First-principles data

ScSi (Cmcm), 0.2 at.% excess Si by PBEsol + dilute-defect thermodynamics (remark: the same calculation in r2SCAN missed its lab check on diffusion in compounds) -> apparent activation energy of b-axis diffusion at 300 °C, Sc vacancy mechanism, formation plus migration 3.77 eV, Arrhenius activation energy of D_b for the Sc antisite-vacancy pair at 300 °C, including defect formation and migration 12.80 eV, effective Arrhenius activation energy at 300 °C for interstitial diffusion of Sc along [010], defect formation included 8.53 eV
single Mo adatom on the Co(0001) surface alloy with 25 at.% Ge in the outermost layer by transition-state theory on r2SCAN+rVV10 with RPBE's prefactor (remark: not checked against measurements; functionals disagree on its spin; the added element's arrangement is assumed; the prefactor is assumed, and may be tenfold off) -> k_ex per path, adatom ↔ surface atom (T = 25 °C) 6800 s⁻¹, k_ex per path, adatom ↔ surface atom (T = 100 °C) 350000 s⁻¹, k_ex per path, adatom ↔ surface atom (T = 250 °C) 3.1e+07 s⁻¹, k_ex per path, adatom ↔ surface atom (T = 400 °C) 3.8e+08 s⁻¹
Al (Fm3̄m), Ge at a substitutional site by LAK + defect scattering theory -> specific residual resistivity (dilute limit) 0.914 μΩ cm per at.%
the reaction CH2CO* → CH2* + CO* on W(110) by RPBE//rev-vdW-DF2 -> forward barrier E_a,fwd, referenced to the adsorbed reactant 0.67 eV, transition-state energy relative to the gas-phase reactant -1.34 eV
gaseous IrFCl2⁻, doublet, anion of: dichlorofluoroiridium by ωB97X-D3(BJ) -> lowest Hirshfeld spin population on a single Cl atom -0.01, maximum Hirshfeld spin population on a single Cl atom 0.08
isolated neutral Fe–In atom pair, lowest electronic state found, positive if the In end is positive by scalar-relativistic r2SCAN -> dipole moment μ at an interatomic distance of 1.3 Å -2.03 D, dipole moment μ at an interatomic distance of 1.4 Å -0.82 D, dipole moment μ at an interatomic distance of 1.5 Å 0.02 D, dipole moment μ at an interatomic distance of 1.6 Å -0.08 D, dipole moment μ at an interatomic distance of 1.8 Å -0.24 D, dipole moment μ at an interatomic distance of 2 Å -0.35 D
amorphous In-Ga-Zn oxide (In:Ga:Zn = 5:1:3), O atom (neighbours In at 2.13 Å (which has 6 O), In at 2.16 Å (5 O), In at 2.27 Å (5 O), In at 2.28 Å (6 O)), defect-free, quenched sample 4, 1 eV broadening, energy scale calibrated to ZnO's measured peak by LAK with a full core hole on r2SCAN geometries (remark: such values missed their lab check; a learned potential made the glass) -> rising-edge energy at 0.25 Mb in the O K-edge absorption spectrum 531.89 eV, center of gravity of the O K-edge absorption from 528 to 548 eV 537.83 eV, 1st peak energy in O K-XANES (of 2 peaks) 533.6 eV, hν at the 2nd of 2 O K-edge absorption maxima 538.0 eV
amorphous InGaZnO4 with 6.9 OH per nm², Cl atom (in Cl3Ti; bonded to Ti; one of 2 alike) of the adsorbed product of the step O-H* + TiCl4 → O-TiCl3* + HCl, coverage 0.86 per nm² by r2SCAN ΔSCF on r2SCAN+rVV10 geometries (remark: not checked against measurements; one small patch, and a learned potential made the glass; the surface is metastable, as it has a lower form; the product may have lower forms) -> ΔE_B(Cl 2p3/2) relative to Ti-bonded Cl in TiCl₄ gas -2.58 eV, Cl 2p3/2 CLS in the initial-state approximation, relative to Cl bonded to Ti in isolated TiCl₄ molecules -1.64 eV, screening term in ΔE_B(Cl 2p3/2) relative to Ti-bound Cl in TiCl₄(g) -0.94 eV
heavily phosphorus-doped SiGe (F-43m, 1.5×10²¹ dopant atoms/cm³ on 6.25% of the silicon sites), ordered alloy, periodic array of neutral dopants, at the undoped r2SCAN lattice, site symmetry -43m by DFT-r2SCAN (remark: not checked against measurements) -> mean NN distance d_NN of P 2.415 Å, magnitude of the P off-centring from the lattice site 0.00 Å, mean bond distance between the atom to be replaced and its first neighbours in the perfect host crystal 2.402 Å
amorphous oxide with a metal composition of In:Ga:Zn = 10:1:1, In atom (with a share of the trapped electrons; neighbours O at 2.10, 2.13, 2.16 and 2.35 Å; nearest metal In at 2.83 Å; 3.87 Å from the defect) at interstitial H (charge -1; as a hydroxyl; nearest metals Ga at 2.4 Å, In at 2.8 Å, In at 3.0 Å, In at 3.1 Å and In at 3.1 Å) by DFT-r2SCAN (remark: a learned potential made the glass; metals trap two of the electrons, and in HSE06 such forms are almost never as stable as charge +1; includes a lasting rearrangement of the glass) -> Δn_s in the atomic sphere relative to the same atom without the defect 0.08
a-In-Zn-O (In:Zn = 2:1) containing an O_i defect, charge 0, as a peroxide ion, with O bonded to In at 2.17 Å, In at 2.18 Å, and O bonded to In at 2.14 Å, In at 2.26 Å by DFT-r2SCAN (remark: a learned potential made the glass) -> O–O bond distance 1.473 Å, highest harmonic frequency from a partial Hessian of the defect atoms only 896 cm⁻¹, avg. Bader charge per atom of that O -0.70 e
bare Pt(111), reaction Hf(NMe2)4 → Hf(NMe2)3* + NMe2* (Hf(NMe2)4 = tetrakis(dimethylamido)hafnium) at a full inhibitor layer of acetylacetone (enol) (bound by Hacac → C5H7O2* + ½ H2; 2.4 per nm²), 1.67 nm² cell, gas at 10 Pa by transition-state theory on rev-vdW-DF2//r2SCAN+rVV10 (remark: not checked against measurements; from a constrained structure, not a true saddle; other bonds change too; the inhibitors move aside, over an unknown barrier; with estimated vibrations) -> log10 of the first-order rate constant for reaction of the adsorbed species, in s⁻¹, at 250 °C -3.8
tetragonal (P42/nmc) HfO2 with Sc on 3.12% of the cation sites and Ta on 3.12% of the cation sites, stress-free, one quasi-random Hf30ScTaO64 cell by r2SCAN+rVV10 -> CN_eff(Sc) 6.3, mean bond length at Sc sites 2.158 Å, CN_eff(Hf) 6.6, mean bond length at Hf sites 2.135 Å, CN_eff(Ta) 5.2, mean bond length at Ta sites 1.978 Å
gas-phase reaction Ti(C5Me5)I3 → Ti(C5Me5)I2 + I by PBE0-D3(BJ) (remark: the functionals disagree widely) -> bond-breaking enthalpy at 298 K 219.6 kJ mol⁻¹, reaction entropy at 298 K and 1 bar 156 J/(mol K)
GaAs (F-43m) with Be replacing 3.12% of the Ga atoms (6.9×10²⁰ cm⁻³), periodic array of neutral dopants, at the undoped r2SCAN lattice, no spin-orbit coupling by LAK on r2SCAN geometries (remark: the same calculation in HSE06 missed its lab check) -> shift of the absorption edge to higher energy 0.425 eV, hole optical mass 0.431 m₀, plasma energy E_p without background dielectric screening 1.48 eV
diamond cubic Si (Fd3̄m), pair made of N at a substitutional site and Al at a substitutional site, charge -1, spin 1/2, about Cs symmetry, nucleus: Si with 3 Si at 2.33 Å, with the most spin by r2SCAN on HSE06 geometries (remark: the isotropic part lacks core polarization) -> ²⁹Si Fermi contact term -294 MHz, axial component b of the ²⁹Si hyperfine tensor (A∥ = a + 2b) -57.6 MHz
regular Hf-O bond near the interface of HfO2/nitrided SiO2 on Si(001), 1.1 Å into the amorphous SiO2 from interface 2, the first interface of SiO2 with HfO2, total charge 0, reaction: Hf-O + H2O → Hf-OH + H-O by HISS (remark: one path at one site in one model; no saddle lies above both ends; not checked against measurements) -> E_TS relative to neutral site + H₂O(g) 1.97 eV
CuAu-I Ga₀.₅Al₀.₅As, As-site N, an ordered alloy, in the growth that favours it most, with chemical potentials relative to the elements of -2.91 eV for N and -0.9 eV for As by r2SCAN with HSE06 band edges (remark: not checked against measurements) -> energy of formation for net charge 0 with the electron chemical potential at the VBM 2.70 eV, energy of formation for net charge -1 with the electron chemical potential at the VBM 4.57 eV, energy of formation for net charge -2 with the electron chemical potential at the VBM 6.57 eV, formation energy with the Fermi level at midgap 2.70 eV
YSi (Cmcm), substitutional N (N_Si) in the off-centre configuration by DFT-r2SCAN (remark: another form has nearly the same energy) -> defect relaxation volume (192-site supercell) -1.2 Å3, minimum interatomic distance between the defect atom and Y 2.15 Å, distance of the N defect atom from the centre of its site 1.08 Å, Bader charge of the N defect atom -1.80 e
Ir(CF₃C(O)CC(CF₃)O) fragment adsorbed on the (111) surface of iridium by RPBE//rev-vdW-DF2 (remark: the same calculation in rev-vdW-DF2 missed its lab check) -> formation energy w.r.t. Ir(s) + H₂O(g) + CH₄(g) + HF(g) + H₂(g) 13.71 eV
amorphous oxide with a metal composition of In:Ga:Zn = 3:1:1, O atom (bonded to 2 In, 1 Ga and 1 Zn at 1.89 to 2.39 Å), defect-free, quenched sample 1 by LAK on r2SCAN geometries (remark: such values missed their lab check; a learned potential made the glass) -> ¹⁷O quadrupolar coupling constant C_Q -3.33 MHz
monoclinic ZrO2 (P21/c), Re on Zr's site, net spin 2 μB at charge -1 and 1 μB at charge -2, in a metastable form at charge -1 by DFT-r2SCAN (remark: one charge is never the lowest (negative U); the spin is unsure; this method missed its lab check) -> double acceptor level (−/2−) above E_v 3.98 eV, double acceptor level (−/2−) below E_c 0.17 eV
NH₂/NH-terminated amorphous Si₃N₄ (4.3 NH₂/nm², 4.3 NH/nm²), reaction [C4H8O]* + Ru(dmbd)(CO)3 → [C4H8O]Ru(dmbd)(CO)2* + CO (Ru(dmbd)(CO)3 = tricarbonyl(2,3-dimethylbutadiene)ruthenium) at a full inhibitor layer of butanal (bound by butanal → C4H8O*; 0.9 per nm²), 1.16 nm² cell by optB88-vdW//r2SCAN+rVV10 (remark: not checked against measurements; a spectator ligand has slipped on or left its metal; its edge-sharing tetrahedra may be unusually reactive; one patch of a glass that a learned potential made; the slab has a lower form) -> reaction energy from the separated reactants to the adsorbed products 1.34 eV, reaction energy from the separated reactants to the separated products 1.64 eV
gaseous SiCl2(NMe3), name: dichloro(trimethylamine)silicon by binary-encounter-Bethe (BEB) theory on Hartree-Fock orbitals with an ωB97M-V threshold (remark: not checked against measurements) -> total electron-impact ionization cross section at 10 eV 0.546 Å², total electron-impact ionization cross section at 12 eV 1.18 Å², total electron-impact ionization cross section at 15 eV 3.16 Å², total electron-impact ionization cross section at 20 eV 7.42 Å², total electron-impact ionization cross section at 30 eV 13.7 Å², total electron-impact ionization cross section at 50 eV 18.7 Å²
phosphosilicate glass with one P to eight Si (modelled as Si32P4O74), reaction P-O + HF → P-F + H-O of one molecule with one P-O bond, at one 1.58 Å bond picked for a low transition state, with the attacked P bonded to 4 O, and the leaving O to 1 P and 1 Si at an angle of 137° to the bond by PBE0-D3(BJ) on r2SCAN+rVV10 geometries (remark: not checked against measurements; the glass is a bond-switching model) -> relative energy ΔE of the reactant complex (free gas + empty glass = 0) -0.69 eV
gaseous SeO2(OH)2, name: dihydroxodioxoselenium by ωB97M-V without VV10//ωB97X-D3(BJ) (remark: not checked against measurements) -> mean static electronic polarizability volume α′ 6.48 Å3
gas-phase reaction [CaCl2]2 → 2 CaCl2 by CCSD(T)//PBE0-D3(BJ) (remark: not checked against measurements) -> heat of dissociation at 298 K 221.9 kJ mol⁻¹
HfCp(NMe2)3 adsorbed on bare Ru(0001), coverage 0.99 per nm², intact by r2SCAN+rVV10 -> shortest bond from adsorbate N to surface Ru 2.20 Å, largest change in d(Hf–N) from the free to the adsorbed molecule 0.137 Å, largest change in d(Hf–C) from the free to the adsorbed molecule 0.131 Å, largest change in d(C–H) from the free to the adsorbed molecule 0.024 Å
a-SiO₂ with a surface OH coverage of 4.1 per nm², reaction O-H* + AlMe2(OiPr) → O-AlMe2* + iPrOH (AlMe2(OiPr) = isopropoxodimethylaluminium) at a full inhibitor layer of bis(dimethylamino)dimethylsilane (bound by SiMe2(NMe2)2 + H* → SiC4H12N* + C2H7N; 2.1 per nm²), less one molecule per cell,, 1.45 nm² cell, gas at 10 Pa by transition-state theory on rev-vdW-DF2//r2SCAN+rVV10 (remark: not checked against measurements; one patch of a glass that a learned potential made; the reference layer relaxed to a lower form; the slab has a lower form; with estimated vibrations) -> Arrhenius activation energy referenced to the adsorbed state at 250 °C 0.72 eV, log10 of the first-order rate constant for reaction of the adsorbed species, in s⁻¹, at 250 °C 6.1, log10 k_r (reverse reaction, k_r in s⁻¹) at 250 °C 6.0, E_a for desorption of the gaseous product (Arrhenius, 250 °C) 1.20 eV, log10 of the desorption rate constant of the gaseous product in s⁻¹ at 250 °C 5.4, log10 of the reaction probability per impingement at T = 250 °C -0.9
TaCl₃(ads) → TaCl₂(ads) + Cl(ads) on ε-TaN(101̄1) (N termination) by r2SCAN+rVV10//rev-vdW-DF2 (remark: this method puts whole depositions too far uphill) -> reaction energy relative to isolated adsorbed species, without coadsorbate interactions -0.54 eV
isolated neutral Ti–Kr atom pair, lowest electronic state found, the interaction energy over the bare nuclei's repulsion by scalar-relativistic r2SCAN (remark: not checked against measurements; r2SCAN's free Ti atom has a configuration that isn't the lowest in CCSD(T)) -> Coulomb screening factor for atoms 1.5 Å apart 0.00257, Coulomb screening factor for atoms 1.6 Å apart 0.00189, Coulomb screening factor for atoms 1.8 Å apart 0.00102, Coulomb screening factor for atoms 2 Å apart 0.000522, Coulomb screening factor for atoms 2.2 Å apart 0.000254, Coulomb screening factor for atoms 2.4 Å apart 0.000118
fcc Cu(111) / fcc Rh(111) interface, mean of 3 small samples, listed from the bottom up, matched at 13:12 surface cells, strained by up to 1.1%, each crystal's close-packed rows turned from the last one's by 16°, with about 25% of the atoms exchanged at random between the two interfacial planes by r2SCAN + Landauer transport (remark: this method missed its lab check on sharp joins of pure metals; the mixing is imposed, and needn't be stable; it has moments that may be an artifact) -> Sharvin-corrected specific resistance 0.634 fΩ m²